| Crystal | Symmetry | Case | Theory | Result | experiment |
|---|---|---|---|---|---|
| monoclinic AlIn2GaTe2Se2 | No. 5 | - | GGA-PBEsol | ρ_calc 5.705 g/cm³; avg. NN distance rNN 2.677 Å; unit-cell edge length a 10.39 Å; unit-cell edge length b 8.046 Å; lattice parameter c 6.609 Å; cell angle beta (conventional cell) 128.8 degrees | - |
| gallium phosphide (GaP) | - | - | GGA-PBEsol | formation energy -0.38 eV per atom | formation enthalpy = -24.4 kcal/mol, or -0.529 eV/atom (sphalerite, 298 K, dissociation pressure) |
| monoclinic Sc2GeSiO7 | No. 8 | - | PBE0 | calculated largest energy gap near the Fermi level 7.213 eV; calculated HOMO-LUMO energy gap ΔEHL 7.213 eV | - |
| hexagonal aluminum monoxycarbide (Al2CO) | No. 187 | (11-20) surface plane, 6.9 Å slab | GGA-PBEsol | calculated VBM–CBM gap 2.29 eV | - |
| orthorhombic CdMg3SeTeS2 | No. 25 | - | PET-MAD-S 1.6 (machine-learned potential) | V/N 26.6 Å³/atom | - |
| WTiIr2O8 | Immm | (001) surface, 9.8 Å film | GGA-PBEsol | calculated VBM–CBM gap 0.00 eV | - |
| delafossite PtCoO2 | - | (11-20) surface plane, 7.0 Å slab | GGA-PBEsol | D(E) averaged from about 0.2 eV below to about 0.2 eV above EF 0.549 states/eV per atom; DOS spin polarization near EF -32.95 %; maximum local spin moment 1.451 Bohr magnetons | - |
| trigonal HfZrSnS6 | No. 156 | - | rev-vdW-DF2 | calculated largest energy gap near the Fermi level 0.795 eV; calculated HOMO-LUMO energy gap ΔEHL 0.795 eV | - |
| MoSeTe | Cm | sheet, 2 layers | PBE+D3(BJ) | cleavage energy 0.58 J/m^2 | - |
| VMo3Te2S6 | Pm | - | rVV10 | formation energy -0.71 eV per atom | - |
| ZrO2 | P42/nmc | (101) surface, 14.7 Å film | DFT-LDA | conduction band minimum below the vacuum level 3.43 eV | ZrO2 (phase not stated): electron affinity = 2.5 eV |
| tetragonal CaLaAlO4 | No. 107 | (100) surface plane, 3.7 Å slab | vdW-DF-C09 | conduction band minimum below the vacuum level 1.00 eV | - |